DFT results

When a sheet of GeSb2Te4 (-1% uniaxial strain along a shortest lattice vector) is calculated with LDA (remark: doubtful), the electron affinity is 4.8 eV.